With DFT-r2SCAN, we obtain for Hf7ZrO16 (P1) a fixed-lattice dE_VBM/dT at room temperature of 0.40 meV/K, a zero-point renormalization of the valence band maximum at fixed lattice parameters of 259 meV and a valence band edge shift at room temperature (fixed lattice) of 323 meV.